DFT results

When Al(CH3CH(CH2)CH3)2(iPr-amd) adsorbed on Al/Co-terminated CoAl(110) (iPr-amd: N,N'-diisopropylacetamidinate) is calculated with r²SCAN+rVV10//rev-vdW-DF2 (remark: the same calculation in rev-vdW-DF2 missed its lab check on binding energies; the slab's lower magnetic state isn't used), the harmonic free energy of adsorption at 10 Pa (200 °C) is -0.18 eV, the harmonic free energy of adsorption at 10 Pa (300 °C) is 0.19 eV and the harmonic free energy of adsorption at 10 Pa (400 °C) is 0.55 eV.
We ran binary-encounter-Bethe (BEB) theory on Hartree-Fock orbitals with an ωB97M-V threshold on gaseous AlMe2 (name: dimethylaluminium) (remark: not checked against measurements) and found that its total electron-impact ionization cross section at 8 eV is 0.302 Å², its total electron-impact ionization cross section at 10 eV is 0.798 Å², its total electron-impact ionization cross section at 12 eV is 1.36 Å², its total electron-impact ionization cross section at 15 eV is 2.37 Å², its total electron-impact ionization cross section at 20 eV is 4.78 Å² and its total electron-impact ionization cross section at 30 eV is 7.69 Å².
We ran r²SCAN+rVV10 on one W atom on suspended single-layer h-BN with a 21.8° tilt GB made of 5-7 rings, B-B bonded (at the energy maximum along the penetration reaction coordinate) and found that its deformation energy of the sheet is 6.57 eV.
When Mg single atom on a free-standing 1H-WSe2 monolayer with a single O-for-Se substitution in the top Se layer is calculated with r²SCAN+rVV10 (remark: this method missed its lab check), the binding energy (at its deepest site, against the free atom, positive if bound) is 0.90 eV, the energy relative to the free atom (at the transition state for passing through) is 3.52 eV, the energy relative to bulk Mg (at its deepest site) is 0.92 eV, the energy relative to bulk Mg (at the transition state for passing through) is 5.33 eV, the energy relative to an adatom on the pristine sheet (at its deepest site) is -0.63 eV and the energy relative to an adatom on the pristine sheet (at the transition state for passing through) is 3.78 eV.
When the surface dissociation step CH2CH* + * → CH2C* + H* on Al/Sc-terminated Al3Sc(111) is calculated with rev-vdW-DF2 (remark: this method missed its lab check), the activation barrier from the adsorbed reactant is 1.03 eV.
We ran transition-state theory on ωB97M-V//r²SCAN+rVV10 on the reaction Mo(CO)6 → MoC6O6* (in which the surface's Si-N bond parts) on amorphous Si3N4 with 4.3 F and 4.3 NH per nm² (1.16 nm² cell, gas at 10 Pa) (remark: r2SCAN+rVV10 missed its lab check on sticking probabilities; its edge-sharing tetrahedra may be unusually reactive; one patch of a glass that a learned potential made; the slab has a lower form; with estimated vibrations) and found that its log10 of the net rate per site in s⁻¹, ignoring competing reactions (150 °C) is -20.2, its log10 of the net rate per site in s⁻¹, ignoring competing reactions (250 °C) is -16.3, its log10 of the net rate per site in s⁻¹, ignoring competing reactions (350 °C) is -13.7 and its log10 of the net rate per site in s⁻¹, ignoring competing reactions (450 °C) is -11.9.
When the reaction TiCpCl3* + Al(CH3)3* → Al(CH3)3Cl* + TiCpCl2* on Al-terminated Al3Ti(110) is calculated with r²SCAN+rVV10//rev-vdW-DF2 (remark: the same calculation in rev-vdW-DF2 missed its lab check; may include the slab's own magnetism; only an estimate, as no saddle converged), the activation barrier from the separately adsorbed reactants is 0.75 eV.
When the reaction Si(CH3)2(N(C(CH3)(NCH3))(CH3))* → Si(CH3)(N(C(CH3)(NCH3))(CH3))* + CH3* on Cu(111) is calculated with optB88-vdW//rev-vdW-DF2 (remark: the same calculation in rev-vdW-DF2 missed its lab check), the activation barrier from the adsorbed reactant is 1.40 eV.
When the etch step (*O)3Si(OH) + HCl(g) → (*O)2SiCl(OH) + *OH (HCl breaking the Si-O back bond) on a-SiO2 (1.4 free OH nm⁻²) (initial d(Si-O) = 1.62, 1.64, 1.64, 1.66 Å at the reacting Si, 1.66 Å bond broken, cell area 1.45 nm²) is calculated with transition-state theory on rev-vdW-DF2//r²SCAN+rVV10 (remark: r2SCAN+rVV10 missed its lab check on barriers; one patch of a glass that a learned potential made; one site of one small amorphous model; other bonds change too; the surface is metastable, as it has a lower form), the log10 of the rate of crossing the barrier in s⁻¹ (from the gas at 1 Torr, per free site, 25 °C) is -11.1, the log10 of the rate of crossing the barrier in s⁻¹ (from the gas at 1 Torr, per free site, 250 °C) is -5.5, the log10 of the rate of crossing the barrier in s⁻¹ (from the gas at 1 Torr, per free site, 600 °C) is -2.5, the log10 of the rate constant of crossing the barrier in s⁻¹ (from the adsorbed state, 25 °C) is -8.3, the log10 of the rate constant of crossing the barrier in s⁻¹ (from the adsorbed state, 250 °C) is 0.4 and the log10 of the rate constant of crossing the barrier in s⁻¹ (from the adsorbed state, 600 °C) is 5.0.
We ran rev-vdW-DF2 on a two-layer vdW heterostructure stacked AbA BcB with MoSe2 beneath WSSe (S-W-Se from the bottom) (stacking notation starts at the bottom, capitals mark anions, common in-plane lattice imposed on the layers) (remark: not checked against measurements; sensitive to the choice of valence shells) and found that its interlayer spacing between the facing atomic planes is 3.066 Å.
We ran PBE0-D3(BJ)//ωB97X-D3(BJ) on the reaction BCl2(AsH3)(g) + e⁻ → BCl2⁻(g) + AsH3(g) (remark: not checked against measurements) and found that its thermochemical threshold energy at 0 K is -0.60 eV.
When the aqueous-phase hydrolysis of the Si-O linkage by H3O⁺ in the SiF3-OSi(OH)3 cluster representing SiO2 (with 3 extra explicit water molecules and 1 M etchant, via an associative route) is calculated with ωB97M-V/C-PCM//B3LYP-D4 (remark: this method missed its lab check; probably too high, as the hydronium must stay beside the bond), the Gibbs energy of the third intermediate relative to the separated reactants (adduct, 25 °C) is 68.7 kJ/mol, the Gibbs energy of the fourth transition state relative to the separated reactants (Si-O breaks, 25 °C) is 74.7 kJ/mol and the Gibbs energy of the product complex relative to the separated reactants (25 °C) is 54.6 kJ/mol.